Relaxed structures from a DFT study of interstitial Li in Al2SbAs (P-4m2)

They can include metastable forms and reference structures, such as a clean host or a free molecule. Learned potentials proposed many of the starting structures, and made any amorphous part.

A periodic cell (Al24As12LiSb12, charge +1), relaxed in r2SCAN+rVV10:
49
Lattice="-4.1789 -8.3578 -5.9181 4.1789 -8.3578 5.9181 -8.3578 4.1789 5.9181" pbc="T T T"
As -2.087 -10.453 -2.953
As -6.331 -6.269 -2.908
Al -2.094 -12.546 -1.604
Al -6.265 -8.381 -1.585
Al -2.091 -8.361 -1.612
Al -6.269 -4.15 -1.596
Al -2.093 -4.172 -1.62
Sb -0.004 -16.707 0.005
Sb -4.175 -12.525 0.009
Sb -8.342 -8.362 0.02
Sb -4.172 -8.359 0.001
Sb -0.007 -8.353 -0.005
Sb -8.37 -4.167 -0.003
Sb -4.174 -4.184 -0.009
Sb -0.013 -4.177 -0.003
Al -4.177 -10.441 1.605
Al 0.008 -10.438 1.592
Al -8.378 -6.263 1.593
Al -4.156 -6.268 1.58
Al -0.011 -6.266 1.591
Al -4.144 -2.095 1.58
Al 0.011 -2.095 1.601
Al -0.104 -14.622 1.658
Al -8.258 -2.089 1.662
As -2.083 -10.446 2.946
As -6.262 -6.208 2.916
As -10.447 -2.088 2.921
As -6.27 -10.449 2.993
As 2.087 -10.439 2.958
As -2.088 -6.269 2.963
As 2.078 -6.266 2.955
As -6.198 -2.092 2.995
As -2.074 -2.093 2.958
Al -6.28 -12.634 4.253
Al -2.079 -8.364 4.3
Al -6.269 -8.261 4.252
Al 2.082 -8.345 4.306
Al -2.077 -4.18 4.314
Al -6.255 -4.174 4.35
Al -6.261 -0.011 4.352
Li -6.263 -10.451 5.919
Sb -8.35 -8.361 5.918
Sb -4.175 -8.375 5.908
Sb 0.001 -8.363 5.914
Sb -4.152 -4.175 5.929
Al -4.207 -6.274 7.502
Al -0.009 -6.27 7.489
Al -4.187 -2.092 7.533
As -2.101 -6.333 8.839

A periodic cell (Al24As12LiSb12, charge +1), relaxed in r2SCAN+rVV10:
49
Lattice="-4.1789 -8.3578 -5.9181 4.1789 -8.3578 5.9181 -8.3578 4.1789 5.9181" pbc="T T T"
As -6.282 -6.279 -2.963
As -2.092 -10.445 -2.945
As -2.091 -6.276 -2.941
Al -6.201 -4.173 -1.66
Al -2.095 -12.566 -1.584
Al -6.27 -8.36 -1.598
Al -2.089 -4.152 -1.583
Al -2.094 -8.364 -1.506
Sb -4.207 -8.358 0.028
Sb -8.273 -4.178 -0.034
Sb -4.176 -4.186 0.01
Li -10.439 -4.183 1.488
Al -0.037 -14.61 1.587
Al -4.187 -10.454 1.605
Al -0.006 -10.447 1.595
Al -8.315 -6.287 1.597
Al -4.178 -6.269 1.611
Al -0.013 -6.261 1.603
Al -8.319 -2.069 1.6
Al -4.181 -2.087 1.592
Al -0.048 -2.107 1.594
As -6.268 -10.454 2.971
As -2.09 -10.434 2.951
As -6.257 -6.267 2.979
As -2.091 -6.267 2.966
As -6.254 -2.087 2.971
As -2.107 -2.09 2.97
Al -6.265 -12.54 4.317
Al -6.259 -8.364 4.318
Al -2.09 -8.354 4.321
Al 2.017 -8.358 4.259
Al -6.259 -4.175 4.322
Al -2.095 -4.182 4.319
Al -6.258 0.007 4.315
Sb -4.175 -8.353 5.922
Sb -0.008 -8.354 5.928
Sb 4.101 -8.361 5.877
Sb -8.35 -8.348 5.912
Sb -8.329 -4.174 5.939
Sb -4.173 -4.178 5.922
Sb -0.008 -4.17 5.916
Sb -8.346 -0.008 5.913
Sb -4.176 -0.005 5.921
Al -4.17 -6.263 7.511
Al -0.009 -6.256 7.506
Al -4.168 -2.094 7.513
As -6.267 -6.279 8.86
As -2.087 -6.265 8.881
As -6.267 -2.082 8.858

A periodic cell (Al24As12LiSb12, charge +1), relaxed in r2SCAN+rVV10 with forces of up to 0.15 eV/Å left:
49
Lattice="-4.1789 -8.3578 -5.9181 4.1789 -8.3578 5.9181 -8.3578 4.1789 5.9181" pbc="T T T"
Sb -4.143 -8.36 -5.867
As -2.081 -10.467 -2.946
As -6.263 -6.28 -2.923
As -2.079 -6.268 -2.947
Al -2.076 -12.53 -1.564
Al -6.26 -8.367 -1.569
Al -2.148 -8.368 -1.625
Al -6.267 -4.195 -1.57
Al -2.083 -4.212 -1.553
Sb -4.157 -12.559 0.038
Sb -8.341 -8.363 0.04
Sb -4.177 -8.364 0.037
Sb -0.062 -8.369 -0.008
Sb -8.342 -4.192 0.041
Sb -4.178 -4.179 0.026
Sb 0.012 -4.178 0.022
Al -0.004 -14.629 1.635
Al -4.171 -10.457 1.617
Al -0.05 -10.482 1.619
Al -8.338 -6.275 1.631
Al -4.177 -6.267 1.615
Al -0.02 -6.264 1.616
Al -8.336 -2.109 1.632
Al -4.179 -2.109 1.638
Al 0 -2.098 1.623
As -6.24 -10.461 3
As -2.102 -10.46 3.001
As 2.078 -10.44 3.014
As -6.251 -6.279 2.995
As -2.09 -6.293 2.982
As 2.096 -6.292 2.994
As -6.258 -2.107 3.008
As -2.082 -2.091 2.982
Al -6.244 -8.366 4.347
Al -6.25 -4.196 4.35
Al -2.004 -4.191 4.288
Al -6.248 -12.545 4.358
Al -2.086 -8.371 4.351
Al -6.247 -0.018 4.358
Al 2.085 -8.356 4.452
Sb -8.337 -8.38 5.938
Sb -4.078 -4.2 5.915
Sb -4.167 -8.377 5.959
Sb -0.027 -8.367 5.984
Li -6.23 -4.249 7.444
Al -4.124 -2.086 7.544
Al -4.135 -6.305 7.56
Al 0.004 -6.278 7.564
As -2.071 -6.279 8.936

A periodic cell (Al48As24LiSb24, charge +1), relaxed in r2SCAN+rVV10:
97
Lattice="0 8.3578 11.8363 8.3578 -12.5367 0 8.3578 12.5367 0" pbc="T T T"
Sb 8.348 -8.356 0.002
Sb 4.177 -4.17 0.004
Sb 8.351 -4.18 0
Sb 12.535 -4.181 0.003
Sb 4.181 0.001 0
Sb 8.354 0 0
Sb 12.534 0.001 -0.001
Sb 16.706 0.001 0.001
Li 2.093 2.086 0.005
Sb 4.182 4.179 0
Sb 8.355 4.186 0.004
Sb 12.535 4.187 0.002
Sb 8.351 8.366 0.002
Al 8.365 -6.258 1.604
Al 4.176 -2.094 1.608
Al 8.359 -2.09 1.593
Al 12.536 -2.089 1.593
Al 8.382 2.091 1.585
Al 12.514 2.092 1.583
Al 4.173 6.276 1.604
Al 8.359 6.276 1.595
Al 12.538 6.275 1.595
Al 8.363 10.442 1.607
Al 8.251 -10.447 1.651
Al 4.287 2.089 1.651
As 2.089 2.089 2.919
As 6.271 -6.262 2.956
As 10.446 -6.26 2.965
As 6.27 -2.091 2.959
As 10.446 -2.091 2.956
As 6.327 2.087 3.004
As 10.447 2.09 2.969
As 14.565 2.086 3.004
As 6.265 6.275 2.956
As 10.447 6.272 2.955
As 6.265 10.446 2.958
As 10.447 10.442 2.964
Al 6.268 -4.176 4.327
Al 10.443 -4.171 4.328
Al 2.088 -0.005 4.309
Al 6.274 -0.024 4.344
Al 10.445 -0.006 4.319
Al 14.615 -0.024 4.344
Al 2.087 4.183 4.308
Al 6.273 4.201 4.332
Al 10.444 4.187 4.318
Al 14.616 4.201 4.332
Al 6.265 8.361 4.326
Al 10.444 8.351 4.327
Sb 8.356 -8.365 5.907
Sb 8.357 -4.168 5.927
Sb 4.168 0.008 5.914
Sb 8.367 -0.008 5.933
Sb 12.52 -0.007 5.932
Sb 4.172 4.173 5.907
Sb 8.359 4.193 5.921
Sb 12.527 4.189 5.92
Sb 4.171 8.367 5.924
Sb 8.353 8.363 5.919
Sb 12.533 8.36 5.917
Sb 8.361 12.543 5.913
Al 8.34 -6.273 7.492
Al 8.355 -2.091 7.532
Al 4.179 2.091 7.512
Al 8.34 2.098 7.499
Al 12.558 2.096 7.5
Al 4.197 6.264 7.492
Al 8.36 6.278 7.516
Al 12.534 6.276 7.514
Al 4.185 10.445 7.529
Al 8.369 10.452 7.504
Al 12.527 10.45 7.503
Al 8.361 14.626 7.511
As 10.447 2.147 8.842
As 2.088 6.212 8.837
As 6.257 -2.087 8.873
As 10.448 -2.094 8.924
As 6.265 2.092 8.88
As 6.267 6.268 8.878
As 10.446 6.284 8.879
As 14.624 6.268 8.877
As 6.278 10.45 8.873
As 10.447 10.45 8.878
As 6.272 14.628 8.881
As 10.447 14.618 8.877
Al 6.253 -0.004 10.228
Al 10.445 0.101 10.19
Al 2.087 4.153 10.25
Al 6.264 4.18 10.241
Al 10.445 4.209 10.249
Al 14.623 4.18 10.241
Al 2.085 8.251 10.191
Al 6.279 8.363 10.226
Al 10.445 8.366 10.239
Al 14.611 8.363 10.225
Al 6.281 12.532 10.229
Al 10.445 12.534 10.239

A periodic cell (Al24As12LiSb12, charge +1), relaxed in r2SCAN+rVV10 with forces of up to 0.38 eV/Å left:
49
Lattice="-4.1789 -8.3578 -5.9181 4.1789 -8.3578 5.9181 -8.3578 4.1789 5.9181" pbc="T T T"
As -2.109 -6.247 -2.954
As -2.134 -10.445 -2.939
As -6.289 -6.267 -2.925
Al -2.112 -12.533 -1.579
Al -6.283 -8.356 -1.586
Al -2.044 -8.336 -1.636
Al -6.28 -4.179 -1.572
Al -2.112 -4.17 -1.576
Sb -0.023 -16.698 0.01
Sb -4.192 -12.533 0.024
Sb -0.046 -12.534 0.044
Sb -4.114 -8.36 -0.012
Sb -0.017 -8.358 0.026
Sb -8.377 -4.162 0.01
Sb -4.196 -4.163 0.029
Sb -0.026 -4.168 0.022
Li -6.263 -8.179 1.449
Al -0.032 -14.629 1.621
Al -4.157 -10.461 1.622
Al -0.019 -10.443 1.625
Al -0.017 -6.258 1.604
Al -8.439 -6.243 1.6
Al -4.14 -6.24 1.619
Al -8.382 -2.078 1.603
Al -4.19 -2.072 1.613
Al -0.031 -2.07 1.597
As -6.293 -10.424 2.982
As -2.094 -10.44 3.001
As 2.065 -10.44 2.984
As -6.296 -6.26 2.993
As -2.083 -6.264 2.997
As 2.055 -6.263 2.985
As -6.29 -2.088 2.959
As -2.103 -2.082 2.983
Al -6.294 -12.55 4.34
Al 2.066 -8.354 4.338
Al -2.095 -4.166 4.341
Al -6.356 0.011 4.281
Al -6.298 -8.354 4.419
Al -2.096 -8.351 4.351
Al -6.288 -4.139 4.356
Sb -4.18 -8.345 5.947
Sb -0.01 -8.348 5.943
Sb -4.19 -4.177 5.926
Sb -4.274 -0.006 5.896
Al -4.216 -6.255 7.53
Al -0.012 -6.264 7.531
Al -4.242 -2.104 7.527
As -2.114 -6.255 8.872

A periodic cell (Al24As12LiSb12, charge +1), relaxed in r2SCAN+rVV10 with forces of up to 0.36 eV/Å left:
49
Lattice="-4.1789 -8.3578 -5.9181 4.1789 -8.3578 5.9181 -8.3578 4.1789 5.9181" pbc="T T T"
As -2.137 -10.464 -2.979
As -6.324 -6.283 -2.967
As -2.146 -6.272 -2.989
Al -2.2 -8.36 -1.657
Al -2.14 -12.524 -1.599
Al -6.322 -8.371 -1.616
Al -6.328 -4.196 -1.614
Al -2.153 -4.21 -1.603
Sb -0.042 -12.548 -0.023
Sb -4.242 -8.364 -0.01
Sb -0.113 -8.361 -0.041
Sb -8.406 -4.187 -0.008
Sb -4.24 -4.186 -0.02
Sb -0.049 -4.171 -0.021
Sb -0.032 -0.005 0.006
Al -0.068 -14.627 1.584
Al -4.23 -10.459 1.571
Al -0.103 -10.478 1.574
Al -8.406 -6.276 1.574
Al -4.246 -6.27 1.573
Al -0.105 -6.245 1.574
Al -8.405 -2.102 1.581
Al -4.241 -2.111 1.583
Al -0.055 -2.097 1.584
As 2.033 -10.455 2.946
As -6.325 -6.278 2.95
As -2.163 -6.285 2.948
As -2.146 -2.098 2.935
As -6.3 -10.463 2.956
As -2.159 -10.463 2.955
As 2.035 -6.287 2.958
As -6.321 -2.103 2.952
Al -6.313 -12.548 4.315
Al -6.315 -8.366 4.301
Al -2.148 -8.374 4.303
Al -6.322 -4.191 4.292
Al -2.095 -4.184 4.262
Al -6.311 -0.017 4.308
Al 2.028 -8.378 4.398
Sb -4.232 -8.377 5.904
Sb -0.084 -8.369 5.927
Sb -4.17 -4.193 5.877
Sb -0.051 -4.201 5.906
Sb -4.227 -0.008 5.904
Al -4.188 -6.303 7.498
Al -0.052 -6.281 7.511
Li -6.316 -4.082 7.456
Al -4.18 -2.079 7.497
As -2.13 -6.279 8.882

A periodic cell (Al24As12LiSb12, net moment 1 μB), relaxed in HSE06:
49
Lattice="-4.1789 -8.3578 -5.9181 4.1789 -8.3578 5.9181 -8.3578 4.1789 5.9181" pbc="T T T"
As -2.085 -10.452 -2.951
As -6.34 -6.269 -2.91
Al -2.092 -12.545 -1.597
Al -6.269 -8.38 -1.579
Al -2.09 -8.356 -1.609
Al -6.273 -4.151 -1.591
Al -2.089 -4.177 -1.618
Sb -0.001 -16.705 0.003
Sb -4.176 -12.528 0.006
Sb -8.344 -8.361 0.025
Sb -4.173 -8.359 -0.001
Sb -0.006 -8.352 -0.007
Sb -8.373 -4.166 0
Sb -4.173 -4.183 -0.017
Sb -0.011 -4.178 -0.006
Al -4.184 -10.443 1.598
Al 0.003 -10.438 1.585
Al -8.375 -6.261 1.591
Al -4.155 -6.265 1.572
Al -0.012 -6.265 1.585
Al -4.136 -2.096 1.571
Al 0.015 -2.094 1.592
Al -0.108 -14.621 1.656
Al -8.252 -2.089 1.659
As -2.088 -10.446 2.946
As -6.258 -6.199 2.92
As -10.446 -2.089 2.916
As -6.269 -10.449 2.999
As 2.082 -10.439 2.959
As -2.089 -6.268 2.966
As 2.079 -6.264 2.954
As -6.186 -2.094 2.992
As -2.069 -2.092 2.958
Al -6.278 -12.635 4.256
Al -2.082 -8.365 4.309
Al -6.268 -8.26 4.254
Al 2.085 -8.344 4.311
Al -2.081 -4.178 4.323
Al -6.251 -4.17 4.356
Al -6.257 -0.016 4.356
Li -6.265 -10.449 5.918
Sb -8.349 -8.362 5.917
Sb -4.18 -8.374 5.91
Sb 0.002 -8.364 5.909
Sb -4.155 -4.178 5.937
Al -4.21 -6.278 7.501
Al -0.016 -6.273 7.483
Al -4.183 -2.092 7.53
As -2.103 -6.34 8.844

A periodic cell (Al24As12LiSb12, net moment 1 μB), relaxed in DD-RSH-CAM:
49
Lattice="-4.1789 -8.3578 -5.9181 4.1789 -8.3578 5.9181 -8.3578 4.1789 5.9181" pbc="T T T"
As -2.085 -10.452 -2.951
As -6.34 -6.269 -2.91
Al -2.092 -12.545 -1.598
Al -6.269 -8.38 -1.58
Al -2.09 -8.356 -1.611
Al -6.273 -4.151 -1.593
Al -2.089 -4.177 -1.62
Sb -0.001 -16.705 0.003
Sb -4.176 -12.528 0.006
Sb -8.344 -8.361 0.025
Sb -4.173 -8.359 -0.001
Sb -0.006 -8.352 -0.007
Sb -8.373 -4.166 0
Sb -4.172 -4.183 -0.017
Sb -0.011 -4.178 -0.006
Al -4.184 -10.443 1.6
Al 0.004 -10.438 1.587
Al -8.375 -6.261 1.592
Al -4.155 -6.265 1.574
Al -0.012 -6.265 1.587
Al -4.136 -2.096 1.573
Al 0.015 -2.094 1.594
Al -0.108 -14.621 1.657
Al -8.252 -2.089 1.66
As -2.088 -10.446 2.946
As -6.258 -6.2 2.92
As -10.446 -2.089 2.916
As -6.269 -10.449 2.999
As 2.082 -10.439 2.959
As -2.089 -6.268 2.966
As 2.079 -6.264 2.954
As -6.186 -2.094 2.992
As -2.069 -2.093 2.958
Al -6.278 -12.635 4.254
Al -2.082 -8.365 4.307
Al -6.268 -8.26 4.252
Al 2.085 -8.344 4.309
Al -2.081 -4.178 4.321
Al -6.251 -4.17 4.355
Al -6.257 -0.016 4.354
Li -6.265 -10.449 5.918
Sb -8.348 -8.362 5.917
Sb -4.18 -8.374 5.91
Sb 0.002 -8.364 5.909
Sb -4.155 -4.178 5.937
Al -4.21 -6.278 7.503
Al -0.016 -6.272 7.485
Al -4.183 -2.092 7.532
As -2.103 -6.34 8.844

A periodic cell (Al24As12LiSb12, charge +1), relaxed in HSE06:
49
Lattice="-4.1789 -8.3578 -5.9181 4.1789 -8.3578 5.9181 -8.3578 4.1789 5.9181" pbc="T T T"
As -2.088 -10.454 -2.956
As -6.323 -6.27 -2.916
Al -2.094 -12.545 -1.598
Al -6.267 -8.378 -1.578
Al -2.091 -8.364 -1.606
Al -6.269 -4.155 -1.592
Al -2.093 -4.17 -1.613
Sb -0.006 -16.706 0.003
Sb -4.174 -12.532 0.007
Sb -8.347 -8.361 0.02
Sb -4.173 -8.358 0.002
Sb -8.371 -4.17 0
Sb -4.175 -4.178 -0.011
Sb -0.012 -4.18 -0.007
Al -0.099 -14.62 1.648
Al -4.174 -10.446 1.595
Al 0.006 -10.433 1.586
Al -8.375 -6.267 1.591
Al -4.157 -6.263 1.574
Al -0.01 -6.266 1.586
Al -4.145 -2.093 1.579
Al 0.01 -2.097 1.592
Al -8.262 -2.088 1.65
As -2.083 -10.448 2.949
As -6.26 -6.216 2.924
As -10.446 -2.089 2.927
As -6.269 -10.449 2.988
As 2.086 -10.439 2.956
As -2.088 -6.268 2.964
As 2.08 -6.265 2.956
As -6.207 -2.092 2.992
As -2.072 -2.091 2.959
Al -6.28 -12.627 4.265
Al -2.075 -8.364 4.306
Al -6.267 -8.268 4.263
Al 2.081 -8.346 4.31
Al -2.079 -4.179 4.322
Al -6.253 -4.175 4.353
Al -6.261 -0.009 4.354
Li -6.264 -10.449 5.919
Sb -8.35 -8.359 5.918
Sb -4.174 -8.37 5.908
Sb 0.004 -8.366 5.913
Sb -8.362 -4.171 5.909
Sb -4.157 -4.18 5.932
Al -4.204 -6.273 7.501
Al -0.008 -6.275 7.485
Al -4.189 -2.092 7.524
As -2.098 -6.323 8.846

A periodic cell (Al24As12LiSb12, atomic moments summing to 0.2 μB), relaxed in HSE06:
49
Lattice="-4.1789 -8.3578 -5.9181 4.1789 -8.3578 5.9181 -8.3578 4.1789 5.9181" pbc="T T T"
As -2.085 -10.453 -2.954
As -6.334 -6.27 -2.919
Al -2.093 -12.545 -1.599
Al -6.27 -8.377 -1.582
Al -2.089 -8.36 -1.61
Al -6.274 -4.155 -1.596
Al -2.091 -4.174 -1.62
Sb -0.002 -16.705 0.003
Sb -4.176 -12.532 0.009
Sb -8.347 -8.36 0.026
Sb -4.174 -8.357 0
Sb -8.372 -4.166 0.001
Sb -4.175 -4.18 -0.016
Sb -0.009 -4.179 -0.009
Al -4.181 -10.444 1.599
Al 0.003 -10.436 1.588
Al -8.372 -6.261 1.595
Al -4.158 -6.262 1.577
Al -0.01 -6.264 1.589
Al -4.139 -2.094 1.577
Al 0.014 -2.095 1.594
Al -0.103 -14.622 1.656
Al -8.257 -2.087 1.659
As -2.088 -10.448 2.947
As -6.258 -6.208 2.927
As -10.446 -2.089 2.922
As -6.27 -10.45 2.993
As 2.083 -10.44 2.956
As -2.089 -6.267 2.965
As 2.08 -6.265 2.957
As -6.194 -2.093 2.988
As -2.07 -2.092 2.958
Al -6.277 -12.63 4.256
Al -2.081 -8.365 4.304
Al -6.266 -8.266 4.254
Al 2.085 -8.346 4.308
Al -6.251 -4.17 4.348
Al -2.081 -4.178 4.321
Al -6.257 -0.015 4.349
Li -6.266 -10.448 5.918
Sb -8.348 -8.362 5.918
Sb -4.178 -8.372 5.911
Sb 0.004 -8.365 5.909
Sb -8.361 -4.171 5.909
Sb -4.159 -4.18 5.936
Al -4.206 -6.277 7.506
Al -0.017 -6.276 7.49
Al -4.185 -2.093 7.531
As -2.103 -6.333 8.85

A periodic cell (Al24As12LiSb12, charge +1), relaxed in DD-RSH-CAM:
49
Lattice="-4.1789 -8.3578 -5.9181 4.1789 -8.3578 5.9181 -8.3578 4.1789 5.9181" pbc="T T T"
As -2.087 -10.452 -2.953
As -6.331 -6.268 -2.907
Al -2.094 -12.545 -1.58
Al -6.265 -8.38 -1.561
Al -2.091 -8.36 -1.589
Al -6.269 -4.15 -1.572
Al -2.093 -4.172 -1.596
Sb -0.003 -16.708 0.004
Sb -4.175 -12.525 0.008
Sb -8.343 -8.362 0.02
Sb -4.172 -8.36 0
Sb -0.007 -8.353 -0.006
Sb -8.371 -4.168 -0.003
Sb -4.174 -4.184 -0.01
Sb -0.013 -4.177 -0.004
Al -0.105 -14.622 1.635
Al -4.177 -10.442 1.581
Al 0.008 -10.439 1.569
Al -8.378 -6.263 1.57
Al -4.156 -6.269 1.556
Al -0.011 -6.266 1.568
Al -8.258 -2.09 1.639
Al -4.143 -2.095 1.557
Al 0.011 -2.095 1.577
As -2.083 -10.446 2.948
As -6.261 -6.207 2.916
As -10.447 -2.088 2.922
As -6.27 -10.449 2.994
As 2.087 -10.438 2.959
As -2.088 -6.269 2.964
As 2.078 -6.265 2.956
As -6.198 -2.092 2.995
As -2.074 -2.093 2.959
Al -6.279 -12.634 4.276
Al -2.079 -8.364 4.324
Al -6.268 -8.26 4.275
Al 2.083 -8.344 4.329
Al -2.077 -4.18 4.338
Al -6.254 -4.174 4.373
Al -6.26 -0.011 4.375
Li -6.263 -10.451 5.919
Sb -8.35 -8.362 5.917
Sb -4.176 -8.375 5.907
Sb 0.001 -8.364 5.913
Sb -4.153 -4.175 5.929
Al -4.207 -6.274 7.478
Al -0.008 -6.27 7.465
Al -4.188 -2.092 7.51
As -2.1 -6.333 8.839

A periodic cell (Al24As12LiSb12, atomic moments summing to 0.2 μB), relaxed in DD-RSH-CAM:
49
Lattice="-4.1789 -8.3578 -5.9181 4.1789 -8.3578 5.9181 -8.3578 4.1789 5.9181" pbc="T T T"
As -2.085 -10.452 -2.951
As -6.34 -6.269 -2.91
Al -2.093 -12.545 -1.582
Al -6.268 -8.379 -1.565
Al -2.091 -8.356 -1.595
Al -6.272 -4.151 -1.577
Al -2.09 -4.177 -1.604
Sb -0.002 -16.706 0.003
Sb -4.177 -12.528 0.007
Sb -8.343 -8.362 0.024
Sb -4.174 -8.359 0
Sb -0.007 -8.352 -0.007
Sb -8.372 -4.166 -0.001
Sb -4.173 -4.184 -0.016
Sb -0.012 -4.179 -0.006
Al -0.107 -14.622 1.642
Al -4.184 -10.443 1.584
Al 0.004 -10.438 1.571
Al -8.375 -6.261 1.576
Al -4.155 -6.265 1.559
Al -0.011 -6.266 1.571
Al -8.253 -2.089 1.645
Al -4.136 -2.096 1.557
Al 0.015 -2.094 1.578
As -2.088 -10.446 2.945
As -6.258 -6.2 2.919
As -10.446 -2.089 2.917
As -6.27 -10.448 2.999
As 2.082 -10.439 2.959
As -2.089 -6.267 2.966
As 2.079 -6.264 2.955
As -6.186 -2.093 2.992
As -2.069 -2.092 2.958
Al -6.278 -12.635 4.269
Al -2.081 -8.365 4.322
Al -6.267 -8.259 4.269
Al 2.084 -8.344 4.325
Al -2.08 -4.178 4.337
Al -6.251 -4.17 4.37
Al -6.257 -0.016 4.371
Li -6.265 -10.449 5.918
Sb -8.349 -8.363 5.918
Sb -4.179 -8.375 5.91
Sb 0.002 -8.364 5.91
Sb -4.154 -4.178 5.936
Al -4.21 -6.278 7.486
Al -0.015 -6.273 7.47
Al -4.183 -2.093 7.516
As -2.103 -6.34 8.843
